DFT results

We ran r²SCAN on HSE06 geometries on Au replacing Hf (AuHf) in monoclinic hafnium oxide (charge 0, spin 1/2, about C1 symmetry, nucleus: Hf with 7 O at 2.07 to 2.16 Å, 2.07 Å from the atom with the most spin) (remark: this charge is never the stable one; the isotropic part lacks core polarization) and found that its A_iso(¹⁷⁷Hf) is -23.6 MHz and its axial part (A∥ − A_iso)/2 of the ¹⁷⁷Hf hyperfine tensor is 0.68 MHz.